crystal; case; functional; remark; result
bare Ru(0001); "S atom (in F3S; bonded to 3 F, and to 2 Ru of the surface) of reacted SF4 (split into F3S (on Ru) and F (on Ru)), coverage 0.99 per nm²"; RPBE ΔSCF on r²SCAN+rVV10 geometries; "not checked against measurements; other products may be lower"; ΔBE(S 2p3/2) vs. S bonded to 4 F in gas-phase SF4, after adding the work function Φ of the adsorbate-free surface -6.19 eV
amorphous SiO2 surface at a coverage of 4.1 OH per nm²; "S atom (in C2H5S; bonded to C, and to Si of the surface) of the adsorbed product of the step OH* + EtSH → SEt* + H2O, adsorbed at a surface density of 0.69 × 10¹⁴ per cm²"; PBEsol ΔSCF on r²SCAN+rVV10 geometries; "not checked against measurements; one small patch, and a learned potential made the glass; the surface is metastable, as it has a lower form; the product may have lower forms"; S 2p3/2 core-level shift relative to S bonded to H and C in gas-phase ethanethiol -0.83 eV